First-principles data

amorphous InGaZnO4 (cooled at 270 K/ps), O atom (bonded to 2 In and 1 Ga; 3.82 Å from the defect) at an O vacancy holding one H (charge +1; as H on metal; the missing O was bonded to 2 In and 2 Zn; nearest metals Zn at 2.0 Å, Zn at 2.0 Å, In at 2.1 Å, Zn at 3.2 Å and Ga at 3.3 Å)
functional: LAK on r²SCAN geometries
remark: such values missed their lab check; a learned potential made the glass; includes a lasting rearrangement of the glass
¹⁷O NMR quadrupolar coupling parameter C_Q: 4.91 MHz

amorphous 3:1:1 indium-gallium-zinc oxide, O atom (bonded to 2 In, 1 Ga and 1 Zn at 1.91 to 2.32 Å), defect-free, melt-quenched sample 1
functional: r²SCAN with semicore states
remark: such values missed their lab check; a learned potential made the glass
¹⁷O NMR quadrupolar coupling parameter C_Q: 2.68 MHz

amorphous In-Ga-Zn oxide (In:Ga:Zn = 1:1:2), O atom (neighbours Ga at 1.85 Å (which has 4 O), In at 2.08 Å (5 O), In at 2.19 Å (4 O); 3.57 Å from the defect) at an O vacancy (charge 0; the missing O was bonded to 1 In, 1 Ga and 2 Zn; nearest metals Zn at 1.6 Å, In at 1.9 Å, Zn at 2.3 Å, Ga at 2.5 Å and Zn at 3.2 Å)
functional: r2SCAN meta-GGA
remark: such values missed their lab check; a learned potential made the glass; it may ionize in a larger cell; includes a lasting rearrangement of the glass
¹⁷O NMR quadrupolar coupling parameter C_Q: 4.36 MHz
quadrupolar asymmetry: 0.57

a-InGaO (In:Ga = 1:1), O atom (bonded to 3 In and 1 Ga at 1.87 to 2.61 Å), defect-free, melt-quenched sample 3
functional: HSE06 on r²SCAN geometries
remark: such values missed their lab check; a learned potential made the glass
¹⁷O NMR quadrupolar coupling parameter C_Q: 3.67 MHz